orthorhombic W₂RuNi intermetallic [Pmm2], [001] axis strained uniaxially by +2% / HSE06 (remark: doubtful: the average over energy may be far from the value at the Fermi level itself, and can even change the other way) / near-Fermi-level density of states (DOS, window half-width ≈ 0.2 eV): 0.657 states/eV per atom
Cu4Si [I4/m], +1.5% uniaxial strain along [001] / HSE06 / near-Fermi-level density of states (DOS, window half-width ≈ 0.2 eV): 0.189 states/eV per atom / strain energy Es: 1.017 meV per atom / σ (uniaxial, tension positive): 1.851 GPa
trigonal Sn₃S₂Se₂Te₂ [P3m1] / rev-vdW-DF2 / near-Fermi-level density of states (DOS, window half-width ≈ 0.2 eV): 0.317 states/eV per atom
Rb2AlF6 [P-3m1] / HSE06 / near-Fermi-level density of states (DOS, window half-width ≈ 0.2 eV): 1.117 states/eV per atom